First-principles data

rhombohedral Pb₂Zn₂S₃Te (space group R3m, rhombohedral) was studied in hybrid DFT (HSE06), where its density equals 5.641 g/cc, its mean distance to the closest neighbouring atom equals 2.584 angstrom, its unit cell dimension a equals 4.003 angstrom, its cell length c equals 48.92 angstrom and its mean distance between the zinc site and the 4 closest atoms equals 2.410 angstrom.